| formula | space group | theory | calculated VBM–CBM gap [eV] | experiment |
|---|---|---|---|---|
| dirubidium chromate (Rb2CrO4) | Pnma | r2SCAN meta-GGA | 3.42 | - |
| MgZn3Se4 (magnesium zinc selenide) | P-43m | HSE06 hybrid DFT | 2.64 | - |
| Zn8Te7S | F-43m | HSE06 hybrid DFT | 1.62 | - |
| Li2In2SiS6 | Cc | DD-r2SCANH with spin-orbit coupling | 3.94 | band gap 3.61 eV |